Calculated properties

Task: estimate the r²SCAN result for BaAuGa2Sn [Imm2].
Answer: plasma frequency 4.28 eV, √⟨v_F²⟩ 6.97 ×10⁵ m/s, resistivity–mean free path product (ρλ) 20.1 ×10⁻¹⁶ Ω m², lowest free-carrier plasma energy 3.54 eV, plasma frequency along the direction where it is highest 5.18 eV and ρ_0λ along the best axis 13.8 ×10⁻¹⁶ Ω m²

Task: estimate the r²SCAN result for Ni5AuSe8 [F-43m].
Answer: plasma frequency 2.79 eV, √⟨v_F²⟩ 3.15 ×10⁵ m/s, resistivity–mean free path product (ρλ) 23.0 ×10⁻¹⁶ Ω m² and spin polarization of the current 58 %

Q: What does r²SCAN give for CaRh4In6 [I-42m]?
A: The plasma frequency is 2.83 eV, the √⟨v_F²⟩ is 3.50 ×10⁵ m/s, the resistivity–mean free path product (ρλ) is 23.3 ×10⁻¹⁶ Ω m², the lowest free-carrier plasma energy is 2.83 eV, the plasma frequency along the direction where it is highest is 2.85 eV and the ρ_0λ along the best axis is 22.1 ×10⁻¹⁶ Ω m².

Task: estimate the r²SCAN result for Ti5Mn4Ag [P4/mmm].
Answer: plasma frequency 3.58 eV, √⟨v_F²⟩ 3.06 ×10⁵ m/s, resistivity–mean free path product (ρλ) 13.4 ×10⁻¹⁶ Ω m², lowest free-carrier plasma energy 3.25 eV, plasma frequency along the direction where it is highest 3.73 eV and ρ_0λ along the best axis 11.7 ×10⁻¹⁶ Ω m²

Task: estimate the r²SCAN result for MnPt2Ga2 [Pmmn].
Answer: plasma frequency 5.24 eV, √⟨v_F²⟩ 7.10 ×10⁵ m/s, resistivity–mean free path product (ρλ) 13.9 ×10⁻¹⁶ Ω m², lowest free-carrier plasma energy 4.75 eV, plasma frequency along the direction where it is highest 5.54 eV and ρ_0λ along the best axis 12.2 ×10⁻¹⁶ Ω m²

Task: estimate the r²SCAN result for BaRhIn3Sn [Pmma].
Answer: plasma frequency 3.30 eV, √⟨v_F²⟩ 5.95 ×10⁵ m/s, resistivity–mean free path product (ρλ) 27.9 ×10⁻¹⁶ Ω m², lowest free-carrier plasma energy 3.00 eV, plasma frequency along the direction where it is highest 3.61 eV and ρ_0λ along the best axis 24.1 ×10⁻¹⁶ Ω m²

Q: What does r2SCAN+rVV10 give for Rb3TlNp2Te6 [C2/m]?
A: The plasma frequency is 1.15 eV, the √⟨v_F²⟩ is 2.63 ×10⁵ m/s, the resistivity–mean free path product (ρλ) is 120 ×10⁻¹⁶ Ω m², the lowest free-carrier plasma energy is 0.12 eV, the plasma frequency along the direction where it is highest is 1.46 eV and the ρ_0λ along the best axis is 75.5 ×10⁻¹⁶ Ω m².

Task: estimate the r²SCAN result for MoZnSn4 [I4/mcm].
Answer: plasma frequency 2.88 eV, √⟨v_F²⟩ 3.35 ×10⁵ m/s, resistivity–mean free path product (ρλ) 21.5 ×10⁻¹⁶ Ω m², lowest free-carrier plasma energy 2.60 eV, plasma frequency along the direction where it is highest 3.37 eV and ρ_0λ along the best axis 15.8 ×10⁻¹⁶ Ω m²